crystal & space group & system & theory & remark & result \\
\hline
P42/nmc-phase ZrO$_2$ whose cation sites are 12.5% Fe and whose O sites are 3.12% vacant, the vacancies compensating the dopant & - & fully relaxed, single Zr$_{28}$Fe$_4$O$_{62}$ SQS & HSE06 hybrid DFT & not checked against measurements; the tetragonal cell is distorted, and is tetragonal only on average & computed band gap (counting any defect levels) 3.71 eV \\
BaAg$_2$As$_2$ & I4/mmm, #139 & structure optimized with r2SCAN & DFT (PBEsol) & - & product ρλ of resistivity and mean free path (constant mean free path, along a) 40.2 ×10⁻¹⁶ Ω m²; product ρλ of resistivity and mean free path (constant mean free path, along c) 17.3 ×10⁻¹⁶ Ω m²; product ρλ of resistivity and mean free path (constant mean free path, from the conductivity's mean over directions) 27.9 ×10⁻¹⁶ Ω m² \\
monoclinic HfO$_2$ & P2$_1$/c, #14 & S-for-O substitution, O site type: 3 × Hf at mean 2.08 Å, spin polarization 1 μB at q = +3 and 0 μB at q = +2 & HISS & it has rearranged away from the named sites; one charge is never the lowest (negative U); such values missed their lab check & emission width at 0 K (electron capture at charge +3) 0.44 eV \\
aniline adsorbed on bare α-Al2O3(0001) & - & molecular adsorption, coverage 0.73 nm⁻² & RPBE-D3//r2SCAN+rVV10 & - & adsorption energy (negative if bound) -1.97 eV \\
clean (110)-oriented NiAl surface & - & Cl atom (bonded to Mo) of intact adsorbed MoCl5, surface coverage 1.08 nm⁻² & r2SCAN ΔSCF on r2SCAN+rVV10 geometries & not checked against measurements; may be in another magnetic state; a charge-transfer final state, so the main line may lie higher & core-level Cl 2p3/2 binding-energy shift (relative to Cl bonded to H in gaseous HCl, after adding the adsorbate-free surface's work function) -6.40 eV; final-state (screening) part of the Cl 2p3/2 shift (relative to Cl bonded to H in gaseous HCl, after adding the adsorbate-free surface's work function) -4.87 eV \\
one Sn atom filling a single Si vacancy in the top atomic layer of the Si-terminated (110) facet of Mo$_3$Si & - & - & BEEF-vdW on rescaled rev-vdW-DF2 geometries & the same calculation in rev-vdW-DF2 missed its lab check on pure metals & substitution energy (Sn taken from solid α-Sn, Si returned to solid Si) 0.15 eV; segregation energy (from the like site 3.2 Å deep, negative if this site is favored) -1.66 eV \\
low-density amorphous structure of InGaZnO$_4$ at 4.75 grams per cubic centimetre & - & O atom (bonded to 2 Ga and 1 Zn at 1.83 to 2.05 Å), pristine structure from quench run 6 & r2SCAN meta-GGA & such values missed their lab check; a learned potential made the glass & quadrupole coupling C_Q of ¹⁷O 4.95 MHz; field-gradient asymmetry η 0.56 \\
Nb(110) with 3.3×10¹⁴ F/cm² on its terrace & - & etch step *NbOF + *F → NbOF2(g) (the Nb is an adatom, and takes F from the terrace), cell area 1.23 nm² & r2SCAN+rVV10 & its electronic state is in doubt & zero-point correction to the activation barrier -0.01 eV \\
clean (0001) surface of ruthenium & - & Ru atom (in C12H13Ru; bonded to 8 C, and to 3 Ru of the surface) of reacted (benzene)(1,3-cyclohexadiene)ruthenium (split into C12H13Ru (on Ru) and H (on Ru)), surface coverage 0.99 nm⁻² & r2SCAN+rVV10 & other products may be lower & shortest bond length Ru-C 2.18 Å; longest bond length Ru-C 2.39 Å; shortest bond length Ru-Ru (to the surface) 2.76 Å; longest bond length Ru-Ru (to the surface) 2.92 Å; height above the adsorbate-free surface's top heavy atom 2.4 Å \\
HfSiO4 & I41/amd & Mo on Si's site & DD-RSH-CAM & less sure for a partly filled d or f shell & transition level above valence band (-1/-3) 7.67 eV; transition level below conduction band (-1/-3) 1.19 eV \\
C at the [1$\bar{1}$0]-tilt Σ11 (332) symmetric grain boundary in fcc Cu & - & interstitial solute, 0.83×10¹⁴ atoms/cm² & LAK + Landauer transport & the same calculation in r2SCAN missed its lab check on pure metals' clean boundaries; may not be converged & specific resistance added to the clean boundary's 0.068 fΩ m²; specific resistance 0.255 fΩ m²; mean electron reflection probability 22.2 %; Landauer conductance per area 0.8706 ×10¹⁵ S/m² \\
Co on free-standing divacancy graphene & - & - & rev-vdW-DF2 on r2SCAN+rVV10 geometries & not checked against measurements; leaving the opening costs more & barrier to pass through the sheet from where it lands 0.01 eV \\
3-atom W cluster on bare WC(0001), ending in W & - & no reaction with the surface & RPBE & the same calculation in r2SCAN+rVV10 missed its lab check & energy of the heaped or upright form less the flat-lying form 2.94 eV \\
ZB InP & - & Au-for-In substitution, spin-polarized, total moment 2 μB at charge state 0 and 1 μB at charge state -1 & DD-r2SCAN & the spin is unsure; such values missed their lab check & emission width at 0 K (electron capture at charge 0) 0.11 eV; emission width at 0 K (hole capture at charge -1) 0.11 eV \\
polar Pca2₁ Hf$_{0.5}$Zr$_{0.5}$O$_2$ containing Ga on 6.25% of cation sites together with compensating O-site vacancies on 1.56% of O sites & - & (001)-oriented film at +1% biaxial strain, single Hf$_{15}$Zr$_{15}$Ga$_2$O$_{63}$ special quasirandom structure & HSE06 on r2SCAN+rVV10 geometries & not checked against measurements & computed band gap (counting any defect levels) 5.07 eV \\
2H-WS$_2$ & - & Re-for-W substitution & DD-RSH-CAM & spin-orbit coupling matters here, and is left out; less sure for a partly filled d or f shell & transition level above valence band (+1/0) 1.06 eV; transition level below conduction band (+1/0) 0.56 eV; transition level above valence band (0/-1) 1.45 eV; transition level below conduction band (0/-1) 0.17 eV \\
zinc-blende GaAs & F-43m & C on As's site next to a vacancy of As, in its lowest form at each charge & r2SCAN meta-GGA & - & lowest principal value of the elastic dipole (positive if it expands the crystal) (charge +2, Fermi level at the valence band top) -4.1 eV; middle principal value of the elastic dipole (positive if it expands the crystal) (charge +2, Fermi level at the valence band top) -3.4 eV; highest principal value of the elastic dipole (positive if it expands the crystal) (charge +2, Fermi level at the valence band top) 0.4 eV \\
PbTiO$_3$(001) thin-film capacitor (polar tetragonal P4mm phase) with Ni-terminated NiAl(001) electrodes at zero bias (short circuit) & - & monodomain ferroelectric of 17 cation planes with PbO terminations, CsCl-type NiAl epitaxially strained to it, atomically sharp interfaces, planes counted from the interface with negative bound polarization charge & r2SCAN+rVV10 & not checked against measurements & mean cation Bader charge in cation plane 7 1.43 e; mean cation Bader charge in cation plane 8 2.29 e; mean cation Bader charge in cation plane 9 1.43 e; mean cation Bader charge in cation plane 10 2.29 e; mean cation Bader charge in cation plane 11 1.43 e; mean cation Bader charge in cation plane 12 2.30 e \\
amorphous indium gallium zinc oxide with an atomic ratio of In:Ga:Zn = 1:2:1 & - & Ga atom (bonded to 4 O; 3.91 Å from the defect) at an O vacancy (charge +2; the missing O was bonded to 1 In, 1 Ga and 1 Zn; nearest metals Zn at 2.1 Å, Ga at 2.7 Å, In at 2.9 Å, Zn at 3.4 Å and Ga at 3.5 Å) & r2SCAN meta-GGA & not checked against measurements; a learned potential made the glass; includes a lasting rearrangement of the glass; without the cell's charged background, about 0.2 eV higher per unit of positive charge; with the core hole its sign may differ & initial-state Ga 1s binding-energy shift (relative to its element's mean in the defect-free film) 0.07 eV; initial-state Ga 1s binding-energy shift (relative to the same atom without the defect) 0.18 eV \\
protonolysis channel of the gas-phase TiBr$_4$ + CH$_3$CH(CH$_3$)OH reaction leading to Ti(CH$_3$CH(CH$_3$)O)Br$_3$ + HBr & - & - & transition-state theory with Eckart tunneling on PBE0-D3(BJ)//ωB97X-D3(BJ) & the same calculation in ωB97M-V missed its lab check on rates & log10 of the rate constant in cm³ molecule⁻¹ s⁻¹ (100 °C, high-pressure limit) -15.7; log10 of the rate constant in cm³ molecule⁻¹ s⁻¹ (200 °C, high-pressure limit) -15.5; log10 of the rate constant in cm³ molecule⁻¹ s⁻¹ (300 °C, high-pressure limit) -15.4; log10 of the rate constant in cm³ molecule⁻¹ s⁻¹ (400 °C, high-pressure limit) -15.3 \\
ferroelectric o-phase (Pca21) Hf$_{0.5}$Zr$_{0.5}$O$_2$ (111) layer between two grounded Ru (0001) contacts & - & 6 cation planes thick, ordered alloy, at +2% biaxial strain, hcp Ru strained to fit the film, abrupt single-domain model, polarization counted from cubic fluorite & r2SCAN+rVV10 & not checked against measurements & lower principal strain of the electrode to fit the film (positive if tensile) 1.9 %; higher principal strain of the electrode to fit the film (positive if tensile) 4.6 % \\
w-GaP with a 180° domain wall on (11$\bar{2}$0) & - & armchair inversion domain boundary, -3% biaxial strain perpendicular to the c axis & r2SCAN meta-GGA & not checked against measurements & wall energy 356.5 mJ/m²; barrier for the whole wall to move one step 344.3 mJ/m²; change in polarization across the wall 199.8 μC/cm² \\
gas-phase dissociation GaMe2(CF3)⁺ → GaMe(CF3)⁺ + CH3 & - & - & ωB97M-V//ωB97X-D3(BJ) & not checked against measurements & dissociation energy at 0 K 1.24 eV \\
Sn-doped antipolar orthorhombic Pbca HfO$_2$ with 18.8% of the cation sites occupied by Sn & - & fully relaxed, single Hf$_{26}$Sn$_6$O$_{64}$ SQS & HSE06 on r2SCAN+rVV10 geometries & not checked against measurements & computed band gap (counting any defect levels) 5.14 eV \\
zinc blende GaN with Lu on 4.17% of the cation sites & - & stress-free, one quasi-random Ga46Lu2N48 cell & HSE06 on r2SCAN+rVV10 geometries & not checked against measurements & energy relative to the wurtzite phase 24.3 meV per formula unit \\
antipolar Pbca ZrO$_2$ co-doped with 6.25% Al on the cation sublattice and 3.12% F on the anion sublattice & - & fully relaxed, single Zr$_{30}$Al$_2$O$_{62}$F$_2$ SQS & r2SCAN+rVV10 & - & volume per cation site 33.28 Å³ \\
hydroxylated anatase TiO2(001), with 4.7 terminal OH per nm², after adsorbing 1.6 HF per nm² & - & reaction HF(g) → HF(surface, split or whole), 1.28 nm² cell & RPBE//r2SCAN+rVV10 & not checked against measurements; a rebuilt layer, which a real surface needn't reach & mean reaction energy (from zero up to this coverage) -0.60 eV; mean reaction energy (from 0.8 per nm² up to this coverage) -0.40 eV \\
amorphous In-Ga-Zn oxide (In:Ga:Zn = 4:2:3) & - & In atom (bonded to 5 O; 3.88 Å from the defect) at an O vacancy holding two H (charge +2; as one H on metal and a hydroxyl; the missing O was bonded to 3 In and 1 Zn; nearest metals In at 2.0 Å, Zn at 2.1 Å, In at 2.3 Å, In at 2.7 Å and Ga at 3.1 Å) & LAK on r2SCAN geometries & such values missed their lab check, which had only other elements; a learned potential made the glass & quadrupole coupling C_Q of ¹¹⁵In -230 MHz \\
two-atom system of uncharged Sc and Rb in free space & - & lowest electronic state found, head-on collision, vs. center-of-mass energy & scalar-relativistic MP2 & not checked against measurements & distance of closest approach (at 1 eV) 2.751 Å; distance of closest approach (at 3 eV) 2.146 Å; distance of closest approach (at 10 eV) 1.746 Å; distance of closest approach (at 30 eV) 1.418 Å; distance of closest approach (at 100 eV) 1.083 Å; distance of closest approach (at 300 eV) 0.814 Å \\
Pbcn ZrO$_2$ (101) slab in vacuum (12 cation layers) & - & pristine surface, indexed using lattice parameters 5.0, 5.6 and 5.2 Å & r2SCAN+rVV10 & this method missed its lab check; the Pbcn crystal isn't quite a minimum; the film left that phase as it relaxed, and what it became depends on the search & change from the bulk in the spacing between cation layers 1 and 2 (counted from the surface, mean of both faces) -46.5 %; change from the bulk in the spacing between cation layers 2 and 3 (counted from the surface, mean of both faces) 43.3 %; change from the bulk in the spacing between cation layers 3 and 4 (counted from the surface, mean of both faces) -38.8 %; change from the bulk in the spacing between cation layers 4 and 5 (counted from the surface, mean of both faces) 38.0 %; change from the bulk in the spacing between cation layers 5 and 6 (counted from the surface, mean of both faces) -36.5 %; change from the bulk in the spacing between cation layers 6 and 7 (counted from the surface, mean of both faces) 37.0 % \\
process HNC(g) + e⁻ → CN(g) + H⁺(g) + 2e⁻ & - & parent molecule: hydrogen isocyanide & PBE0-D3(BJ)//ωB97X-D3(BJ) & - & thermochemical threshold energy at 0 K 18.48 eV \\
CoSi2 & - & B step (close-packed, with a triangular microfacet) on the (111) surface, fluorite structure, unreconstructed, terrace ending in a whole Si-Co-Si layer, one layer high, from the vicinal (110) surface with terraces 4.3 Å wide, second lowest-energy edge termination in PBEsol at midway chemical potentials, whose least coordinated atom is Si with 3 neighbours, with 1 more Si atom per period than the crystal and its terraces would have & LDA on rescaled PBEsol geometries & such dipoles came out smaller than the few measured ones & step dipole moment per period (positive if it lowers the work function) 0.103 D \\